Calculated properties

tetragonal Hf5Ru4Co (space group P4/mmm), (101) surface plane, 6.3-Å-thick slab / r²SCAN / density of states N(E) averaged over approximately EF ± 0.2 eV 0.561 states/eV per atom
monoclinic ScInZnSe3 (space group P21/m), (010) surface plane, 3.9-Å-thick slab / TASK / ionization potential 6.05 eV